Computed values

When Sr₂BaCsGe₄ [Pmmn, #59] (rich: Ge) is calculated with r²SCAN, the γ (most stable face and termination, Ge-rich limit) is 0.07 J/m2 and the work function of the most stable termination of the lowest-energy surface in the Ge-rich limit is 1.08 eV.